* AlGa3NPAs2 (Cm): rSCAN (remark: doubtful: it includes the strain energy of another functional's geometry) Ga$_{4}$NPAs$_{2}$–Al$_{4}$NPAs$_{2}$ mixing energy (I$\bar{4}$2m endmembers as reference) -1.096 meV atom⁻¹